Simulation summary

r2SCAN+rVV10 gives Cu2HgSiTe3Se (Cm, No. 8) a shear modulus of 23.8 GPa, a Young's modulus of 63.0 GPa, a Poisson ratio of 0.32, a density of 6.49 g/cm³, a hydrostatic bulk modulus of 59.2 GPa and a universal anisotropy index of 0.91.
r2SCAN meta-GGA predicts that Ce2Co3Si5 (Ibam, No. 72) has a shear modulus of 91.4 GPa, a Young's modulus of 227 GPa, a Poisson ratio of 0.24, a density of 6.55 g/cm³, a hydrostatic bulk modulus of 144 GPa and a universal anisotropy index of 0.26.
r2SCAN meta-GGA predicts that CeMg3 (Fm-3m) has a shear modulus of 30.5 GPa, a Young's modulus of 71.7 GPa, a Poisson ratio of 0.18, a density of 3.45 g/cm³, a hydrostatic bulk modulus of 37.0 GPa and a universal anisotropy index of 0.81.
r2SCAN meta-GGA predicts that ScHf3N2 (P-3m1, No. 164) has a shear modulus of 76.2 GPa, a Young's modulus of 197 GPa, a Poisson ratio of 0.29, a density of 10.8 g/cm³, a hydrostatic bulk modulus of 158 GPa and a universal anisotropy index of 2.8.
r2SCAN meta-GGA gives Na4OBr2 (I4/mmm, No. 139) a shear modulus of 17.0 GPa, a Young's modulus of 42.6 GPa, a Poisson ratio of 0.25, a density of 2.98 g/cm³, a hydrostatic bulk modulus of 28.4 GPa and a universal anisotropy index of 0.27.
r2SCAN meta-GGA gives Sr2Pd4As3 (I-4m2, No. 119) a shear modulus of 32.6 GPa, a Young's modulus of 87.4 GPa, a Poisson ratio of 0.34, a density of 7.32 g/cm³, a hydrostatic bulk modulus of 92.1 GPa and a universal anisotropy index of 0.03.
r2SCAN+rVV10 gives C11H16ClNO2 (P-1, No. 2) a shear modulus of 3.9 GPa, a Young's modulus of 10.8 GPa, a Poisson ratio of 0.38, a density of 1.39 g/cm³, a hydrostatic bulk modulus of 14.8 GPa and a universal anisotropy index of 3.7.
r2SCAN meta-GGA predicts that TiIrPtZn (I-4m2, No. 119) has a shear modulus of 95.8 GPa, a Young's modulus of 252 GPa, a Poisson ratio of 0.32, a density of 14.4 g/cm³, a hydrostatic bulk modulus of 230 GPa and a universal anisotropy index of 0.83.
r2SCAN meta-GGA predicts that MgCo2Sn2 (Pmmn, No. 59) has a shear modulus of 56.1 GPa, a Young's modulus of 137 GPa, a Poisson ratio of 0.22, a density of 7.31 g/cm³, a hydrostatic bulk modulus of 80.8 GPa and a universal anisotropy index of 0.12.
r2SCAN meta-GGA gives Y2Ru3Ir (P6_3/mmc, No. 194) a shear modulus of 58.0 GPa, a Young's modulus of 158 GPa, a Poisson ratio of 0.36, a density of 10.6 g/cm³, a hydrostatic bulk modulus of 188 GPa and a universal anisotropy index of 0.21.
r2SCAN meta-GGA gives Rh4IrPt4 (I4/mmm, No. 139) a shear modulus of 126 GPa, a Young's modulus of 331 GPa, a Poisson ratio of 0.31, a density of 17.7 g/cm³, a hydrostatic bulk modulus of 290 GPa and a universal anisotropy index of 0.20.
r2SCAN meta-GGA predicts that ZnGa2Se2S2 (P1, No. 1) has a shear modulus of 29.6 GPa, a Young's modulus of 73.5 GPa, a Poisson ratio of 0.24, a density of 4.49 g/cm³, a hydrostatic bulk modulus of 47.4 GPa and a universal anisotropy index of 0.94.
r2SCAN meta-GGA predicts that Fe4RhAl5 (Pmmm, No. 47) has a shear modulus of 88.3 GPa, a Young's modulus of 220 GPa, a Poisson ratio of 0.25, a density of 6.06 g/cm³, a hydrostatic bulk modulus of 141 GPa and a universal anisotropy index of 2.0.
r2SCAN+rVV10 gives Ba4OCl6 (P63mc) a shear modulus of 13.0 GPa, a Young's modulus of 34.6 GPa, a Poisson ratio of 0.34, a density of 4.01 g/cm³, a hydrostatic bulk modulus of 33.9 GPa and a universal anisotropy index of 0.14. Experiment gives it a density of 3.98 g/cm³ (single crystal, directly measured density, direct density measurement).
r2SCAN meta-GGA predicts that WAl (P4/nmm, No. 129) has a shear modulus of 124 GPa, a Young's modulus of 309 GPa, a Poisson ratio of 0.24, a density of 11.4 g/cm³, a hydrostatic bulk modulus of 199 GPa and a universal anisotropy index of 0.28.
r2SCAN meta-GGA gives Li3Al(BO3)2 (P-1, No. 2) a shear modulus of 43.2 GPa, a Young's modulus of 108 GPa, a Poisson ratio of 0.25, a density of 2.41 g/cm³, a hydrostatic bulk modulus of 58.9 GPa and a universal anisotropy index of 2.2. In the lab, Li3Al(BO3)2 (P-1) shows a density of 2.388 g/cm³ (calculated from X-ray cell, X-ray diffraction).
r2SCAN+rVV10 gives AuS (C2/m, No. 12) a shear modulus of 16.3 GPa, a Young's modulus of 42.8 GPa, a Poisson ratio of 0.31, a density of 8.99 g/cm³, a hydrostatic bulk modulus of 32.8 GPa and a universal anisotropy index of 6.1.
r2SCAN meta-GGA predicts that LaMg10Zn2 (Fmmm) has a shear modulus of 33.4 GPa, a Young's modulus of 80.3 GPa, a Poisson ratio of 0.20, a density of 2.95 g/cm³, a hydrostatic bulk modulus of 44.8 GPa and a universal anisotropy index of 0.19.
r2SCAN meta-GGA gives Heusler ScCu2Al a shear modulus of 57.0 GPa, a Young's modulus of 147 GPa, a Poisson ratio of 0.29, a density of 5.66 g/cm³, a hydrostatic bulk modulus of 119 GPa and a universal anisotropy index of 0.66.
r2SCAN meta-GGA gives Zr3Rh2PtAl3 (P-62m, No. 189) a shear modulus of 56.4 GPa, a Young's modulus of 152 GPa, a Poisson ratio of 0.34, a density of 8.02 g/cm³, a hydrostatic bulk modulus of 162 GPa and a universal anisotropy index of 1.5.
r2SCAN meta-GGA predicts that LaPt2Sb2 (P21/m) has a shear modulus of 30.5 GPa, a Young's modulus of 84.1 GPa, a Poisson ratio of 0.38, a density of 11.1 g/cm³, a hydrostatic bulk modulus of 115 GPa and a universal anisotropy index of 0.27.
r2SCAN meta-GGA predicts that UOsB4 (Cmmm, No. 65) has a shear modulus of 196 GPa, a Young's modulus of 466 GPa, a Poisson ratio of 0.19, a density of 12.7 g/cm³, a hydrostatic bulk modulus of 250 GPa and a universal anisotropy index of 0.13.
r2SCAN meta-GGA gives TaPdPt (Ama2, No. 40) a shear modulus of 75.4 GPa, a Young's modulus of 205 GPa, a Poisson ratio of 0.36, a density of 16.7 g/cm³, a hydrostatic bulk modulus of 241 GPa and a universal anisotropy index of 2.6.
r2SCAN+rVV10 predicts that BaSeF (C2/m) has a shear modulus of 23.3 GPa, a Young's modulus of 60.0 GPa, a Poisson ratio of 0.29, a density of 5.40 g/cm³, a hydrostatic bulk modulus of 46.3 GPa and a universal anisotropy index of 0.66.
r2SCAN meta-GGA gives wurtzite-stannite Cu2ZnGeS4 a shear modulus of 37.2 GPa, a Young's modulus of 97.0 GPa, a Poisson ratio of 0.30, a density of 4.41 g/cm³, a hydrostatic bulk modulus of 82.1 GPa and a universal anisotropy index of 0.26. As measured, it has a density of 4.35 g/cm³ (orthorhombic wurtz-stannite, calculated from X-ray cell).
r2SCAN meta-GGA predicts that ThCo2Si2 (I4/mmm, No. 139) has a shear modulus of 92.2 GPa, a Young's modulus of 231 GPa, a Poisson ratio of 0.25, a density of 8.62 g/cm³, a hydrostatic bulk modulus of 157 GPa and a universal anisotropy index of 0.13.
r2SCAN+rVV10 predicts that La6SbAs3P2 (C2/m, No. 12) has a shear modulus of 43.1 GPa, a Young's modulus of 107 GPa, a Poisson ratio of 0.25, a density of 5.78 g/cm³, a hydrostatic bulk modulus of 70.2 GPa and a universal anisotropy index of 0.84.
r2SCAN meta-GGA predicts that ZrTi3In2N2 (P3m1) has a shear modulus of 97.0 GPa, a Young's modulus of 239 GPa, a Poisson ratio of 0.23, a density of 6.76 g/cm³, a hydrostatic bulk modulus of 148 GPa and a universal anisotropy index of 0.01.
r2SCAN meta-GGA gives BaSrPt2 (P-6m2, No. 187) a shear modulus of 22.3 GPa, a Young's modulus of 59.3 GPa, a Poisson ratio of 0.33, a density of 8.79 g/cm³, a hydrostatic bulk modulus of 56.0 GPa and a universal anisotropy index of 0.28.
r2SCAN+rVV10 gives Ba4MnP4 (P42/nmc) a shear modulus of 17.0 GPa, a Young's modulus of 45.1 GPa, a Poisson ratio of 0.32, a density of 4.33 g/cm³, a hydrostatic bulk modulus of 42.3 GPa and a universal anisotropy index of 0.84.
r2SCAN+U gives SrFeF5 (C2/c, No. 15) a shear modulus of 25.6 GPa, a Young's modulus of 68.4 GPa, a Poisson ratio of 0.33, a density of 3.52 g/cm³, a hydrostatic bulk modulus of 68.1 GPa and a universal anisotropy index of 7.2.
r2SCAN+rVV10 predicts that BaSbAs2 (C2/m) has a shear modulus of 24.5 GPa, a Young's modulus of 60.7 GPa, a Poisson ratio of 0.24, a density of 5.73 g/cm³, a hydrostatic bulk modulus of 38.8 GPa and a universal anisotropy index of 0.34.